DFT results

At the DFT-PBEsol level, MgGaVS3Se (Cm) shows a net magnetic moment μ of 0.29 μB per atom.
According to DFT-r2SCAN, the Cr2CoC(100) surface (Pnma) (7.7 Å thick layer) (remark: doubtful) has a net magnetic moment μ of 0.20 μB per atom.
At the HSEsol level, TbHO2 (P21/m) shows a net magnetic moment μ of 1.50 μB per atom.
At the DFT-r2SCAN level, the (001) surface of NiPt (I41/amd) (5.7 Å film) shows a net magnetic moment μ of 0.73 μB per atom.
At the DFT-PBEsol level, the PdNi2(0001) surface (P-3m1) (12.4 Å thick layer) shows a net magnetic moment μ of 0.52 μB per atom.
According to DFT-PBEsol, Ti3Co4Zn (C2/m) has a net magnetic moment μ of 0.22 μB per atom.
At the DFT-HSE06 level, IrCoPbO6 (P-31m) shows a net magnetic moment μ of 0.14 μB per atom.
At the DFT-HSE06 level, the (101) surface of Fe2CoPd3 (P4/mmm) (10.3 Å film) shows a net magnetic moment μ of 1.66 μB per atom.
At the DFT-r2SCAN level, the TiAu3Zn3(0001) surface (R-3) (12.0 Å thick layer) shows a net magnetic moment μ of 0.16 μB per atom.
According to PBEsol+SOC, the PuSi(001) surface (Pnma) (5.6 Å thick layer) has a net magnetic moment μ of 2.76 μB per atom.
At the BEEF-vdW level, a slab model of the (110) surface of MnPtCuAl (approx. thickness 11 Å, In instead of the outermost Al) shows a net magnetic moment μ of 0.98 μB per atom.
According to DFT-r2SCAN, CoPt2Ni2 (R3m) has a net magnetic moment μ of 0.86 μB per atom.
According to DFT-r2SCAN, the Cs2FeF6(11-20) surface (P-3m1) (12.2 Å thick layer) has a net magnetic moment μ of 0.44 μB per atom.
At the DFT-HSE06 level, the TlFeBr4(001) surface (Pnna) (5.1 Å thick layer) (remark: not the ground state) shows a net magnetic moment μ of 0.83 μB per atom.
According to DFT-r2SCAN, the CaFeSn3(100) surface (I4mm) (7.1 Å thick layer) (remark: doubtful: the cells may differ in a second way, such as a distortion that only some of them made, so their differences needn't come from the stated change) has a net magnetic moment μ of 0.50 μB per atom.
According to optB86b-vdW, MoBiO4 (Pnc2) has a net magnetic moment μ of 0.17 μB per atom.
At the DFT-HSE06 level, the Sr2FeNbO6(010) surface (P21/c) (8.3 Å thick layer) (remark: not the ground state) shows a net magnetic moment μ of 0.50 μB per atom.
According to rev-vdW-DF2+SOC, a two-dimensional crystal of 2H-VSe2 (P63/mmc) (1L) has a net magnetic moment μ of 0.34 μB per atom.
According to DFT-HSE06, MnFe2Co3 (P4/mmm) has a net magnetic moment μ of 2.35 μB per atom.
According to AM05, MnCu2In (Fm-3m) has a net magnetic moment μ of 0.92 μB per atom. Experimentally, it has a saturation moment per atom of 1 μB.
At the DFT-PBEsol level, Pt2PdNi6 (P42/mnm) shows a net magnetic moment μ of 0.57 μB per atom.
According to DFT-r2SCAN, MnIr3 (Pm-3m) has a net magnetic moment μ of 0.59 μB per atom.
According to DFT-HSE06, SrCoGe2 (R-3m) has a net magnetic moment μ of 0.28 μB per atom.
At the DFT-PBEsol level, the Mn3Co(100) surface (I4/mmm) (5.2 Å thick layer) (remark: doubtful) shows a net magnetic moment μ of 0.84 μB per atom.
At the MS-B86bl level, the HfMnAu4(101) surface (P4/mmm) (9.6 Å thick layer) shows a net magnetic moment μ of 0.72 μB per atom.
According to HSEsol, the Mn3Co4Ga(100) surface (I4/mmm) (9.9 Å thick layer) has a net magnetic moment μ of 2.19 μB per atom.
According to vdW-DF-cx, the MoIr2Co(100) surface (I4/mmm) (5.7 Å thick layer) has a net magnetic moment μ of 0.34 μB per atom.
At the DFT-HSE06 level, Ca2FeReO6 (P21/c) (remark: doubtful) shows a net magnetic moment μ of 0.30 μB per atom. In experiments on Ca2FeReO6 (P21/c), the saturation moment per atom is 0.24 μB (double perovskite).
At the DFT-HSE06 level, Ti4CrN4 (I4/m) shows a net magnetic moment μ of 0.14 μB per atom.
At the r2SCAN+rVV10 level, the FeTa2O6(010) surface (C2/m) (3.8 Å thick layer) shows a net magnetic moment μ of 0.44 μB per atom.
At the DFT-r2SCAN level, a slab model of the (110) surface of MnAu8Cu2 (ca. 8 Å thick, in the ordered crystal's own setting, outermost Au sites occupied by Hg) shows a net magnetic moment μ of 0.42 μB per atom.
At the HSEsol level, Ni2AuCu (P4mm) (remark: doubtful: the run may have ended in a false, metastable or unconverged electronic or spin state) shows a net magnetic moment μ of 0.44 μB per atom.